r2SCAN meta-GGA gives the recoil ejection of Cl from the surface of Si0.5Ge0.5(100)-(2×1), with one H on each dimer atom, then modified (H replaced by Cl: 0.8 per nm²) (kick along the outward normal to the Cl atom, which has 1 Cl-Si bond to the surface and is outermost, 1.22 nm² cell at 0 K) a chlorine–silicon bond length to the surface before the kick of 2.08 Å and a Bader charge on the kicked Cl atom before the kick of -0.76 e.